Calculated properties

Al_Si-F_C in 4H-SiC in P63mc (4H stacking, q = +2, on lattice sites C (4 × Si, d = 1.89 Å) and Si (4 × C, d = 1.89–1.90 Å)) was studied in r2SCAN meta-GGA (remark: such values missed their lab check), where its mean initial-state Si 2p binding energy shift of 2 atoms at 3.6 Å from the defect centre, relative to the pristine crystal equals 0.44 eV, its initial-state ΔBE(Si 2p) vs. defect-free crystal (single atom at r = 3.8 Å from defect center) equals 0.46 eV, its initial-state ΔBE(Si 2p) vs. defect-free crystal (single atom at r = 3.9 Å from defect center) equals 0.51 eV, its initial-state ΔBE(C 1s) vs. defect-free crystal (single atom at r = 3.9 Å from defect center) equals 1.02 eV, its initial-state ΔEB(C 1s), defective minus perfect crystal, for a single atom 4.0 Å from the defect centre (lower signed value of 2 site types there) equals 1.10 eV and its initial-state ΔEB(C 1s) w.r.t. perfect crystal (one atom at r = 4.0 Å from defect center, higher-valued of 2 site types at this r) equals 1.18 eV.